Computed values

CsO4Pu [P2_1/c], temperature: 300 by Boltzmann equation in PET-OMat, on a structure that the potential relaxed and DFT didn't (remark: without scattering by spins) => MLIP-based phonon thermal conductivity in the b direction at 300 K from Boltzmann transport theory 1.39 W/m·K, lattice thermal conductivity κ_L in the c direction at 300 K from the phonon BTE with a machine learning interatomic potential 1.50 W/m·K
PoRa [Fm-3m] by r2SCAN => bulk modulus K 26 GPa
Cu4YZn [P-6m2] by r2SCAN => atomic volume 14.9 Å^3/atom
Si2V5W [P-4] by r2SCAN => E_form -0.35 eV per atom